First-principles data

formula  symmetry  theory  result  observed
LaGaGe  P3m1  r²SCAN  mass density 6.56 g cm⁻³; E_hull (compound itself excluded from the hull) -28 meV/atom; cohesive energy per atom 4.41 eV/atom; electronic density of states at the Fermi level N(E_F) 0.16 per eV per atom  -
intermetallic U4Zn7Ga6  Im-3m  GGA-PBE  mass density 9.43 g cm⁻³; cohesive energy per atom 2.92 eV/atom; electronic density of states at the Fermi level N(E_F) 1.30 per eV per atom  -
zirconium aluminum oxide Zr5Al3O  P63/mcm  r²SCAN  mass density 5.58 g cm⁻³; E_hull (compound itself excluded from the hull) 31 meV/atom; cohesive energy per atom 5.69 eV/atom; electronic density of states at the Fermi level N(E_F) 0.53 per eV per atom  -
barium beryllium phosphide Ba2BeP2  Ibam  GGA-PBE  mass density 4.27 g cm⁻³; E_hull (compound itself excluded from the hull) -22 meV/atom; cohesive energy per atom 3.80 eV/atom  -
tantalum cobalt silicide Ta2Co3Si  P63/mmc  r²SCAN  mass density 12.55 g cm⁻³; E_hull (compound itself excluded from the hull) 11 meV/atom; cohesive energy per atom 6.19 eV/atom; electronic density of states at the Fermi level N(E_F) 0.92 per eV per atom  -
Lu2SbO3Br3  P-3m1  r²SCAN+D4  mass density 6.84 g cm⁻³; E_hull (compound itself excluded from the hull) 91 meV/atom  -
trimanganese silicide (Mn3Si)  Pm-3m  r²SCAN  mass density 6.51 g cm⁻³; cohesive energy per atom 3.82 eV/atom; electronic density of states at the Fermi level N(E_F) 0.45 per eV per atom  Mn3Si (cubic, Fm-3m): density 6.6 g/cm³ (theoretical density)
Ge9As2Te9  R3m  r²SCAN+rVV10  mass density 5.89 g cm⁻³; E_hull (compound itself excluded from the hull) 16 meV/atom; cohesive energy per atom 3.31 eV/atom; electronic density of states at the Fermi level N(E_F) 0.08 per eV per atom  -
Ca2InTaO6  P21/c  r²SCAN  mass density 6.28 g cm⁻³; E_hull (compound itself excluded from the hull) -12 meV/atom; cohesive energy per atom 6.14 eV/atom  -
Gd2ThO2N2  R-3m  r²SCAN  mass density 9.29 g cm⁻³; E_hull (compound itself excluded from the hull) 95 meV/atom; cohesive energy per atom 6.90 eV/atom  -
Na4Al2Si4O12(O2)  Fmm2  r²SCAN  mass density 2.40 g cm⁻³; E_hull (compound itself excluded from the hull) 80 meV/atom; cohesive energy per atom 5.59 eV/atom  -
cesium manganese fluoride CsMnF4  Pbam  r²SCAN+U+rVV10  mass density 4.50 g cm⁻³; E_hull (compound itself excluded from the hull) -20 meV/atom  -